Simulation summary

SnSi₃ (I-42d); LAK (remark: doubtful: it includes the strain energy of another functional's geometry); energy of mixing from Sn and Si in the I41/amd structure: 150.5 meV/atom
Sn3Si5 (I-42m); LAK (remark: doubtful: it includes the strain energy of another functional's geometry); energy of mixing from Sn and Si in the I41/amd structure: 226.9 meV/atom